Calculated properties

Task: estimate the r2SCAN result for Ca4Sc2O5 (space group P-3m1).
Answer: absolute reflectance anisotropy between polarizations at 555 nm 4 points

Q: What does HSEsol give for Au3Sc3Sb4 (space group I-43d)?
A: The calculated Eg is 0.8 eV.

Task: estimate the PBEsol result for TiHf2ScN4 (space group Cmmm).
Answer: shear modulus G 184 GPa and Young's modulus E 449 GPa

Task: estimate the r2SCAN+rVV10 result for AlTaOs2 (space group Fm-3m).
Answer: shear modulus G 167 GPa and Young's modulus E 421 GPa

Task: estimate the r2SCAN result for the (331) surface of LuRh2In (space group Fm-3m).
Answer: electron work function 3.7 eV

Task: estimate the HSE06+D3 result for RaGeAs2 (space group I-42d).
Answer: calculated Eg 0.6 eV

Q: What does r2SCAN give for HgCuKSiTe4 (space group P31)?
A: The bulk modulus K is 30 GPa.

Q: What does r2SCAN give for Ta7CrFe8Sb8 (space group F-43m)?
A: The calculated Eg is 0.0 eV.

Q: What does the bands' velocities (r2SCAN, with PBEsol's spin-orbit correction) give for W5Si9P (space group I4mm) (spin-orbit: if heavy)?
A: The plasma frequency (r2SCAN, with any SOC correction) is 2.76 eV.

Task: estimate the r2SCAN+rVV10 result for Pd3MgLi5GeSb2 (space group Imm2).
Answer: photon-energy span of the optically clear window above the lowest-lying plasmon mode 0.00 eV, hyperbolic bandwidth 0.00 eV, CIE 1976 a,b chroma 48, CIE L* 48, a* value 45 and CIE b* -16

Q: What does r2SCAN give for Al2Ga3Ni8Mn2Si (space group R-3m)?
A: The theoretical density is 7.70 g/cm³, the E_coh is 4.47 eV per atom and the electronic DOS g(EF) is 0.465 per eV per atom.

Q: What does r2SCAN+rVV10 give for InLiSb2 (space group Pca21)?
A: The ΔHf is -0.2 eV per atom.

Q: What does r2SCAN give for NiCu3 (space group Pm-3m)?
A: The λ⟨ω²⟩ (r2SCAN, with any SOC correction) is 51 meV² and the ω_log is 18.3 meV.

Q: What does r2SCAN, from the optical spectrum give for Sn2Ga8O15 (space group C2/c) (wavelength: 633, thickness: 10)?
A: The conduction-electron plasma energy is 2.00 eV.

Q: What does r2SCAN give for α-bismuth triborate (temperature: 300)?
A: The r2SCAN Boltzmann-transport lattice thermal conductivity κl along the best-conducting direction at room temperature is 8.19 W/mK, the average lattice thermal conductivity κL at room temperature without isotope scattering (Boltzmann transport equation, r2SCAN) is 4.44 W/mK, the four-phonon contribution to the total scattering rate of heat-carrying phonons at room temperature (BTE, r2SCAN) is 25.4 %, the Λ at κ_cum/κL = 0.5 (r2SCAN phonon BTE, 300 K) is 19.2 nm, the r2SCAN-BTE κl ∥ a at room temperature is 7.83 W/mK and the b-axis κl at room temperature obtained by solving the BTE with the r²SCAN functional is 3.14 W/mK.

Q: What does PBEsol give for Zn5V3Nb2Ti2 (space group P-6m2)?
A: The bulk modulus K is 145 GPa.

Q: What does r2SCAN give for La3CuO (space group Pnma)?
A: The average volume per atom is 24 A^3/atom.

Q: What does r2SCAN+rVV10 give for TaHg4Bi2F12 (space group P1)?
A: The theoretical density is 7.89 g/cm³, the formation energy with respect to competing phases is 60 meV/atom, the E_coh is 3.77 eV per atom and the electronic DOS g(EF) is 0.05 per eV per atom.

Task: estimate the r2SCAN result for Al4B6O15 (space group R3).
Answer: ΔHf -2.9 eV per atom

Q: What does r2SCAN give for Sc4GeS3 (space group R-3m)?
A: The average volume per atom is 19 A^3/atom.

Task: estimate the r2SCAN result for SrB3C3 (space group Pm-3n).
Answer: theoretical density 4.48 g/cm³, formation energy with respect to competing phases 391 meV/atom, E_coh 6.14 eV per atom and electronic DOS g(EF) 0.13 per eV per atom

Q: What does r2SCAN give for Re2TlKO8 (space group P1) (remark: without LO-TO splitting)?
A: The highest Γ-point phonon frequency is 1000 cm-1.

Q: What does r2SCAN give for ordered Zr0.2Ti0.8C (space group I4/m) (spin-orbit: if heavy)?
A: The ρ(300 K) for 8 nm × 8 nm wire (r2SCAN, SOC-corrected where applicable) is 41.4 μΩ cm.

Task: estimate the r2SCAN+rVV10 result for WTa2Si6 (space group I4/mmm).
Answer: shear modulus G 180 GPa and Young's modulus E 419 GPa